formula, system, method, "shortest Ti–C separation, defect charge +4 [Å]", "shortest Ti–C separation, defect charge +3 [Å]", "shortest Ti–C separation, defect charge +2 [Å]", "shortest Ti–C separation, defect charge +1 [Å]", "shortest Ti–C separation, defect charge 0 [Å]"
4H-carborundum, interstitial titanium atom, HSE06, 1.96, 1.97, 2.09, 2.12, 2.13